Simulation summary

compound; case; theory; remark; mean ICOHP per H–Ir bond, added H with 2 Ir neighbours [eV]; avg. H-Ir bond order from ICOBI, added H on 2 Ir
initially bare Ir(100), after adsorbing 10.2 H per nm²; 1.18 nm² cell; r2SCAN+rVV10; from a provisional projection; -2.23; 0.32